Computed values

Crystal & Space group & Functional & Shear modulus G [GPa] & Modulus of elasticity in tension [GPa] \\
\hline
orthorhombic AlAu & Pnma & LDA & 26 & 72 \\
Ti4Ta2Sn3C4 & P-6m2 & LDA & 108 & 269 \\
triclinic Ti$_5$ScN$_4$ & P$\bar{1}$ & PBEsol & 139 & 337 \\
tetragonal AlAuFe$_8$ & P4/mmm & r²SCAN & 52 & 141 \\